According to DFT (LDA), Y-doped wurtzite Al<sub>0.67</sub>Sc<sub>0.33</sub>N with Y on 16.7% of cation sites (stress-free, one quasi-random Al24Sc16Y8N48 cell) (remark: the same calculation in r2SCAN+rVV10 missed its lab check) has a squared thickness-mode coupling factor k_t² of 33.1 %.
At the DFT (LDA) level, Nd-doped wurtzite AlN with Nd on 4.17% of cation sites (stress-free, one quasi-random Al46Nd2N48 cell) (remark: the same calculation in r2SCAN+rVV10 missed its lab check) shows a squared thickness-mode coupling factor k_t² of 8.1 %.
According to DFT (LDA), Lu-doped wurtzite GaN with Lu on 50% of cation sites (stress-free, one quasi-random Ga24Lu24N48 cell) (remark: not checked against measurements) has a squared thickness-mode coupling factor k_t² of 22.2 %.
At the DFT-r2SCAN level, wurtzite AlN with Mg on 12.5% of the cation sites and Si on 12.5% of the cation sites (stress-free, one quasi-random Al36Mg6Si6N48 cell) (remark: the same calculation in r2SCAN+rVV10 missed its lab check) shows a squared thickness-mode coupling factor k_t² of 6.5 %.
According to DFT-HSE06, Mg-doped wurtzite Al<sub>0.67</sub>Sc<sub>0.33</sub>N with 12.5% cation substitution and compensating N vacancies on 4.17% of N sites (stress-free, one quasi-random Al26Sc16Mg6N46 cell) (remark: the same calculation in r2SCAN+rVV10 missed its lab check) has a squared thickness-mode coupling factor k_t² of 27.4 %.
At the DFT-r2SCAN level, Zn-Hf co-doped wurtzite AlN with 16.7% Zn and 16.7% Hf on the cation sites ((0001) film at +3% biaxial strain, one quasi-random Al32Zn8Hf8N48 cell) (remark: the same calculation in r2SCAN+rVV10 missed its lab check) shows a squared thickness-mode coupling factor k_t² of 25.0 %.
At the DFT (LDA) level, wurtzite AlN with Ca on 8.33% of the cation sites and Si on 8.33% of the cation sites ((0001) film at 0% biaxial strain, one quasi-random Al40Ca4Si4N48 cell) (remark: the same calculation in r2SCAN+rVV10 missed its lab check) shows a squared thickness-mode coupling factor k_t² of 8.6 %.
At the DFT (LDA) level, Sr-Ti co-doped wurtzite AlN with 12.5% Sr and 12.5% Ti on the cation sites (stress-free, one quasi-random Al36Sr6Ti6N48 cell) (remark: the same calculation in r2SCAN+rVV10 missed its lab check) shows a squared thickness-mode coupling factor k_t² of 6.5 %.
According to DFT-r2SCAN, As-doped wurtzite Al<sub>0.67</sub>Sc<sub>0.33</sub>N (2.08% anion substitution) (stress-free, one quasi-random Al32Sc16N47As cell) (remark: the same calculation in r2SCAN+rVV10 missed its lab check) has a squared thickness-mode coupling factor k_t² of 17.0 %.
At the DFT (LDA) level, wurtzite Al0.75Sc0.25N with La on 16.7% of the cation sites ((0001) film at +2% biaxial strain, one quasi-random Al28Sc12La8N48 cell) (remark: the same calculation in r2SCAN+rVV10 missed its lab check) shows a squared thickness-mode coupling factor k_t² of 24.8 %.
According to DFT-HSE06, Zn-Sn co-doped wurtzite AlN with 8.33% Zn and 8.33% Sn on the cation sites (stress-free, one quasi-random Al40Zn4Sn4N48 cell) (remark: the same calculation in r2SCAN+rVV10 missed its lab check) has a squared thickness-mode coupling factor k_t² of 7.2 %.
At the r2SCAN+rVV10 level, wurtzite ZnO with Mg on 66.7% of the cation sites ((0001) film at 0% biaxial strain, one quasi-random Mg32Zn16O48 cell) (remark: not checked against measurements) shows a squared thickness-mode coupling factor k_t² of 20.4 %.
According to DFT (LDA), Y-doped wurtzite AlN with Y on 16.7% of cation sites ((0001) film at -3% biaxial strain, one quasi-random Al40Y8N48 cell) (remark: the same calculation in r2SCAN+rVV10 missed its lab check) has a squared thickness-mode coupling factor k_t² of 4.6 %.
At the DFT-r2SCAN level, Ca-Zr co-doped wurtzite Al<sub>0.75</sub>Sc<sub>0.25</sub>N with 2.08% Ca and 2.08% Zr on the cation sites (stress-free, one quasi-random Al34Sc12ZrCaN48 cell) (remark: the same calculation in r2SCAN+rVV10 missed its lab check) shows a squared thickness-mode coupling factor k_t² of 14.7 %.
According to r2SCAN+rVV10, wurtzite ZnO with Mg on 16.7% of the cation sites (stress-free, one quasi-random Zn40Mg8O48 cell) (remark: not checked against measurements) has a squared thickness-mode coupling factor k_t² of 10.4 %.
According to DFT-r2SCAN, In-doped wurtzite GaN with In on 8.33% of cation sites ((0001) film at +3% biaxial strain, one quasi-random Ga44In4N48 cell) (remark: not checked against measurements) has a squared thickness-mode coupling factor k_t² of 4.0 %.
According to r2SCAN+rVV10, P-doped wurtzite AlN (4.17% anion substitution) (stress-free, Al48P2N46 cell) (remark: this method missed its lab check) has a squared thickness-mode coupling factor k_t² of 6.6 %.
At the DFT-r2SCAN level, Y-doped wurtzite GaN with Y on 8.33% of cation sites ((0001) film at -2% biaxial strain, one quasi-random Ga44Y4N48 cell) (remark: not checked against measurements) shows a squared thickness-mode coupling factor k_t² of 1.4 %.
According to DFT (LDA), S-doped wurtzite Zn<sub>0.67</sub>Mg<sub>0.33</sub>O (4.17% anion substitution) (stress-free, one quasi-random Zn32Mg16O46S2 cell) (remark: not checked against measurements) has a squared thickness-mode coupling factor k_t² of 12.1 %.
At the DFT (LDA) level, Be-doped wurtzite ZnO with Be on 16.7% of cation sites (stress-free, one quasi-random Zn40Be8O48 cell) (remark: not checked against measurements) shows a squared thickness-mode coupling factor k_t² of 6.2 %.
According to DFT-r2SCAN, wurtzite Al<sub>0.75</sub>Sc<sub>0.25</sub>N with 4.17% Be on the cation sublattice and 4.17% O on the anion sublattice (stress-free, one quasi-random Al34Sc12Be2N46O2 cell) (remark: the same calculation in r2SCAN+rVV10 missed its lab check) has a squared thickness-mode coupling factor k_t² of 16.0 %.
According to r2SCAN+rVV10, Lu-doped wurtzite AlN with Lu on 4.17% of cation sites (stress-free, one quasi-random Al46Lu2N48 cell) (remark: this method missed its lab check) has a squared thickness-mode coupling factor k_t² of 7.7 %.
According to DFT-PBEsol, Cd-doped wurtzite ZnO with Cd on 25% of cation sites ((0001) film at +2% biaxial strain, one quasi-random Zn36Cd12O48 cell) (remark: not checked against measurements; the gap is narrow, which makes responses unsure) has a squared thickness-mode coupling factor k_t² of 14.2 %.
At the DFT (LDA) level, In-doped wurtzite GaN with In on 33.3% of cation sites ((0001) film at +3% biaxial strain, one quasi-random Ga32In16N48 cell) (remark: not checked against measurements) shows a squared thickness-mode coupling factor k_t² of 5.9 %.